With r²SCAN+rVV10 shifted to the HSE06 gap, we obtain for KSrPrBr6 (potassium strontium praseodymium bromide) (P-31c) a refractive index at 589 nm (E ⊥ c) of 1.77 and a refractive index at 589 nm for light polarized along c of 1.75.
Calculations on the Ti-Mn-Ni-Al compound Ti2MnNi2Al5 (P4/mbm) with r²SCAN yield a Ti 3d projected DOS at the Fermi level (states/eV per Ti atom) of 1.03, a Mn 3d projected DOS at the Fermi level (states/eV per Mn atom) of 0.59, a Ni 3d projected DOS at the Fermi level (states/eV per Ni atom) of 0.35 and an Al 3p projected DOS at the Fermi level (states/eV per Al atom) of 0.16.